Compound & Space group & Theory & Result \\
\hline
YSF & P63/mmc & r2SCAN meta-GGA & r2SCAN-calculated gap in the absence of spin-orbit effects 2.97 eV \\
Hf$_{3}$Zr$_{2}$N$_{4}$ & C2/m & r2SCAN meta-GGA & C$_{44}$ 119 GPa; C$_{55}$ 113 GPa; C$_{66}$ 133 GPa; C$_{15}$ -0.5 GPa; C$_{25}$ 6.2 GPa; C$_{35}$ 0.1 GPa \\
MgMo4Rh5 & P4/mmm & r2SCAN meta-GGA & cell volume per atom 14.6 Å³/atom \\
HfV$_{2}$ & I4$_{1}$22 & r2SCAN meta-GGA & average interband dielectric loss factor ε″ over the 800–2500 nm band 47 \\
SrIrGa2 & Cmcm & r2SCAN meta-GGA & average Bader volume per Sr atom 19.6 Å³; average Bader volume per Ir atom 26.5 Å³; average Bader volume per Ga atom 19.9 Å³ \\
BaMg2Si2O7 & C2/c & r2SCAN meta-GGA & electron effective mass for density of states calculations 0.43 mₑ; N$_{c}$ at 300 K 7.2e+18 cm⁻³; energy distance from the lowest conduction band to the next 0.79 eV; valence-band hole effective mass 12 mₑ; density of states effective mass of holes 11 mₑ; 300 K effective density of valence-band states N$_{V}$ 9.4e+20 cm⁻³ \\
Rb$_{3}$Pa$_{3}$HfSe$_{8}$ & R-3m & r²SCAN+rVV10 & unsigned quadrupole coupling constant (QCC) of Hf 260 MHz; highest-frequency Hf NQR line 55.8 MHz \\
SrMg2Ir & Cmcm & r2SCAN meta-GGA & unsigned quadrupole coupling constant (QCC) of Mg 8.80 MHz; highest-frequency Mg NQR line 2.57 MHz \\
Ba$_{2}$RhTeO$_{6}$ & R-3m & r2SCAN meta-GGA & effective mass of electrons 2.00 mₑ \\
Cs$_{4}$Ca$_{3}$InBr$_{12}$ & Im-3m & r²SCAN+rVV10 & nearest-neighbour Ca–Br distance 2.83 Å; nearest-neighbour In–Br distance 2.84 Å; nearest-neighbour Cs–Br distance 4.01 Å \\
NiRuRh2 & P4/mmm & r2SCAN meta-GGA & enthalpy of formation 0.04 eV per atom \\
HfCuGaAl & Pmmm & r2SCAN meta-GGA & per-atom electron population of the occupied Ga(4p) states 2.4; gallium 4p band centre (filled states only, Fermi level at zero) -3.44 eV; per-atom electron population of the occupied Al(3p) states 2.2; aluminum 3p band centre (filled states only, Fermi level at zero) -3.65 eV \\
Fe3Ni & I4/mmm & r2SCAN meta-GGA & average Bader volume per Fe atom 11.4 Å³; average Bader volume per Ni atom 12.4 Å³ \\
CaAu$_{7}$ & Fm-3m & r2SCAN meta-GGA & mean net atomic charge of Ca from Bader analysis 1.41 e; mean net atomic charge of Au from Bader analysis -0.20 e \\
MgPd$_{9}$Zn$_{2}$ & P4/mmm & r2SCAN meta-GGA & density of electronic states at ε$_{F}$ 0.95 per eV per atom \\
Ca$_{2}$ScO$_{3}$ & Immm & r2SCAN meta-GGA & reflectance (λ = 450 nm) 3 %; reflectance (λ = 550 nm) 33 %; reflectance (λ = 633 nm) 59 %; reflectance (λ = 650 nm) 60 % \\